[rev-vdW-DF2] the reaction Ni(CH3CH(CH2)CH3)Cl* → NiCl* + CH3CH(CH2)CH3* on Al-terminated NiAl(100) (remark: the saddle has no imaginary mode on a rigid slab): Ni-C bond length in the transition state (breaking bond) = 3.42 angstrom, q_Bader(ads) at the TS = -2.83 e, zero-point energy correction to the forward activation energy = -0.02 eV